α-cristobalite SiO2(101) with 4.9 single silanols per nm², band of the Si-O stretch of O bonded to Ge and Si (mixed with the bend of OH bonded to Ge; Ge-O stretch of O bonded to Ge and Si; 2 modes per cell) at the reacting site before the step Ge-O-H* + Hf(NMe2)4 → Ge-O-Hf(NMe2)3* + HNMe2 (earlier: GeCl4 binds at O-H and loses Cl as HCl, then H2O replaces the grafted group's Cl with OH, releasing HCl (three times)), 1.6 nm² cell
functional: r²SCAN+rVV10
remark: not checked against measurements
infrared intensity (per cell, field normal to the surface): 330 km/mol

amorphous InGaZnO4 with 6.9 OH/nm², band of the torsion of OH bonded to Ga (one mode per cell) at the reacting site before the step O-H* + SiH3(NiPr2) → O-SiH3* + HNiPr2, 1.2 nm² cell
functional: PBEsol
remark: not checked against measurements; one small patch, and a learned potential made the glass; rough, from few k-points
infrared intensity (per cell, summed over both in-plane directions): 26 km/mol

otherwise H-covered Si(110), band of the Si-H stretch of SiH bonded to Ge and two Si (one mode per cell) at the reacting site after the step Br* + H* → HBr(g) (at two bonded surface atoms (Ge-Br and Ge-H)), 1.3 nm² cell
functional: PBEsol
remark: not checked against measurements; the product may have lower forms; rough, from few k-points
infrared intensity (per cell, summed over both in-plane directions): 77 km/mol